optPBE-vdW run on AgCu4CoSn2 (No. 25) finished: near-Fermi-level density of states (DOS, window half-width ≈ 0.2 eV) = 0.593 states/eV per atom, spin polarization near the Fermi level = -34.98 %, max. atomic spin moment ms = 0.812 Bohr magnetons
PET-OMat-S (machine-learned potential) run on ordered FeSn0.8Si0.2 (No. 123) finished: shear modulus (VRH average) = 36.98 GPa, Young's modulus (Voigt–Reuss–Hill average) = 99.88 GPa, single-crystal elastic constant C11 = 182.7 GPa, single-crystal elastic constant C12 = 45.75 GPa, single-crystal elastic constant C13 = 90.68 GPa, single-crystal elastic constant C33 = 196.1 GPa
PBEsol run on Cr5Al2C3 (No. 166) finished: formation enthalpy = -0.2 eV atom⁻¹
PET-OMAD-S (machine-learned potential) run on HfTaSTe3 (No. 156) (remark: doubtful: it includes the strain energy of another functional's geometry) finished: formation enthalpy = -0.7 eV atom⁻¹
PBEsol run on SrAl2P2 (No. 194) finished: formation enthalpy = -0.7 eV atom⁻¹
HSE06 run on Cs2RbSbF6 (No. 225) finished: density = 4.180 g/cm³, nearest-neighbor distance averaged over all atoms = 2.496 Å, unit-cell parameter a = 9.771 Å, mean distance d_avg of the 6 nearest atoms from the Rb site = 2.694 Å
r²SCAN run on AgInSe2 (silver indium selenide) (No. 166) finished: unit-cell parameter a = 3.965 Å, c lattice constant = 19.89 Å, density = 7.002 g/cm³, nearest-neighbor distance averaged over all atoms = 2.806 Å, minimum first-shell distance around In = 2.786 Å, first-shell In bond distance (max.) = 2.786 Å; vs measured: a = 3.947, c = 19.884 Å (α-NaFeO2 type, 300 K, metastable high-pressure phase at 1 bar); AgInSe2 (chalcopyrite, I-42d): density = 5.81 g/cm³ (X-ray)
PET-OMat-S (machine-learned potential) run on TiCoP (No. 216) (remark: without LO-TO splitting) finished: highest-frequency Γ mode without LO–TO splitting = 330 cm⁻¹
r2SCAN+SOC run on Nb3AlN2 (No. 194), (0001)-plane biaxial strain: -2% finished: calculated band gap Eg = 0.0 eV
HSE12s run on LaLuBi2 (No. 123) finished: near-Fermi-level density of states (DOS, window half-width ≈ 0.2 eV) = 0.086 states/eV per atom
LDA run on Ti2MoN3 (Immm), at 3 GPa finished: near-Fermi-level density of states (DOS, window half-width ≈ 0.2 eV) = 0.442 states/eV per atom
vdW-DF-cx run on BaCuPb2 (No. 63), in the unit cell of BaCuSn2 finished: near-Fermi-level density of states (DOS, window half-width ≈ 0.2 eV) = 0.441 states/eV per atom
HSE06 run on Y2InGa2N5 (I4mm) finished: calculated band gap Eg = 1.4 eV
MACE-MPA-0 (machine-learned potential) run on BaMn2As2 (barium manganese arsenide) (No. 139), (100)-plane biaxial strain: -1% finished: strain-induced change in total energy = 1.713 meV/atom, average of the two in-plane principal stresses (tension taken as positive) = -1.367 GPa
r2SCAN+D4 run on La2Te2S (R-3m), -3% biaxial strain in the (0001) plane finished: calculated band gap Eg = 1.1 eV
PBEsol run on Ba2SrTi3O9 (No. 38), -4.5% biaxial (010) strain at constant perpendicular cell length finished: effective mass of electrons = 0.51 m0